{"formula": "β-Si3N4", "sg": "P63/m", "case": "mercury substitutional on silicon, Q = -3, S = 1/2, point group ~Cs", "xc": "DD-PBE0 on HSE06 geometries", "remark": "this charge is never the stable one", "net unpaired spin on all mercury atoms combined [electrons]": 0.46, "net unpaired spin on all nitrogen atoms combined [electrons]": 0.50, "net unpaired spin on all silicon atoms combined [electrons]": 0.05}